Simulation summary

Q: What does r2SCAN+rVV10 give for recoil-free γ-ray resonance absorption by antimony-121 in Rb3 Sb2 Sc1 Te6 in C2/m?
A: The δ(Sb) relative to InSb is -7.09 mm/s, the e²qQ for Sb is 0.33 mm/s, the Vzz at the Sb nucleus is -0.75 ×10²¹ V/m² and the asymmetry parameter of the electric field gradient at Sb is 0.09.

Q: What does r2SCAN+rVV10 give for recoil-free γ-ray resonance absorption by antimony-121 in gold diantimonide in Pnnm?
A: The δ(Sb) relative to InSb is -2.21 mm/s, the e²qQ for Sb is -2.07 mm/s, the Vzz at the Sb nucleus is 4.71 ×10²¹ V/m² and the asymmetry parameter of the electric field gradient at Sb is 0.91.